{"compound": "InGeS3", "space_group": "P-31m, No. 162", "method": "rVV10", "E_f [eV/atom]": -0.48}
{"compound": "Zn3WN4", "space_group": "I-42m, No. 121", "method": "PBEsol+U", "effective mass of electrons [m_0]": 0.61}